* barium aluminum niobate (Ba$_{2}$AlNbO$_{6}$) in Fm$\bar{3}$m, cubic, +2% biaxial strain in the (111) plane: HSE06 calculated smallest direct gap 4.430 eV, energy relative to the unstrained cell 11.51 meV/atom, mean in-plane stress, positive in tension 7.518 GPa
* Pb3CdTe4 in P-43m, on the lattice of Pb3ZnTe4: PBE0 calculated smallest direct gap 1.850 eV
* Sb$_{4}$TeSe$_{3}$Cl$_{4}$ in P3m1, trigonal, on the lattice of Sb4TeSe3Br4: HSE06+D3 calculated smallest direct gap 1.791 eV, hole mass (harmonic mean over directions) 1.151 m_e
* copper(I) tetracyanoborate (CuBC$_{4}$N$_{4}$) in P$\bar{4}$3m, cubic: RS-DDH calculated smallest direct gap 6.231 eV
* TeF6 in Im-3m, at 6 GPa: rev-vdW-DF2 calculated smallest direct gap 3.124 eV
* LiH$_{3}$NI in P2$_{1}$, monoclinic: HSE06+D3 calculated smallest direct gap 5.177 eV
* rock salt scandium nitride in Fm$\bar{3}$m, cubic: HSE12 calculated smallest direct gap 2.369 eV; vs measured: smallest direct gap = 2.1 eV (rock-salt)
* C7Cl9N in Fdd2: r²SCAN+D3(BJ) calculated smallest direct gap 3.765 eV
* Cu3N in Pm-3m: HSE06 calculated smallest direct gap 1.688 eV; vs measured: Cu3N (Pm-3m): smallest direct gap = 1.79 eV (direct Tauc gap, N-rich film sputtered in pure N2 at 3.5 Pa, surface oxidised, transmission)
* Hf3PtS8 in P-3m1: M06-SX calculated smallest direct gap 2.502 eV
* TaPbNO$_{2}$ in P4mm, tetragonal: HSE06 calculated smallest direct gap 2.731 eV, hole mass (harmonic mean over directions) 0.351 m_e
* NaHgTe in C2/m: WC calculated smallest direct gap 0.994 eV
* Sc$_{2}$CdCs$_{4}$Cl$_{12}$ in R$\bar{3}$m, rhombohedral, +2.25% shear strain between [11-20] and [1-100]: AM05 calculated smallest direct gap 3.491 eV
* Ca$_{2}$SOCl$_{2}$ in C2, monoclinic: HSE06+D3 calculated smallest direct gap 4.359 eV, hole mass (harmonic mean over directions) 1.677 m_e
* SbTeBr in P3m1: rev-vdW-DF2 calculated smallest direct gap 0.678 eV
* C$_{4}$H$_{4}$I$_{2}$ in P$\bar{1}$, triclinic: HSE06+D3 calculated smallest direct gap 3.896 eV